First-principles data

A germanium–vacancy defect pair (Ge_Zr–V_O) in baddeleyite (ZrO2) (defect charge +1, S = 1/2, O position (3 × Zr, d_avg = 2.09 Å), ~C1 point symmetry) was studied in DD-PBE0 on HSE06 geometries (remark: this charge is never the stable one), where its total net spin on germanium atoms equals 0.47 electrons, its total net spin on oxygen atoms equals 0.49 electrons and its total net spin on zirconium atoms equals 0.04 electrons.

Within r²SCAN on HSE06 geometries, Y on Ge's site next to Y on Ge's site in α-quartz GeO2 [P3121] (charge -1, spin 1/2, about C1 symmetry) (remark: this charge is never the stable one) is found to have a total net spin on germanium atoms of -0.02 electrons, a total net spin on oxygen atoms of 1.02 electrons and a total net spin on yttrium atoms of 0.00 electrons.

Pt on Si's site in zinc-blende SiGe [F-43m] (an ordered alloy, charge +1, spin 1/2, about C3v symmetry) was studied in r²SCAN on HSE06 geometries (remark: sensitive to the k-mesh), where its total net spin on germanium atoms equals 0.51 electrons, its total net spin on platinum atoms equals 0.21 electrons and its total net spin on silicon atoms equals 0.28 electrons.